Simulation summary

Pd3PtTe8 (P-3m1, #164), Fe on the Pd site (site 2 of 2), on 1 of 9 sublattice sites by MACE-MPA-0 (machine-learned potential) → energy of substitution 0.9 eV
Cu4Au4Ge (I4/mmm, #139) by DFT (r2SCAN) → ΔH_f 0.1 eV/atom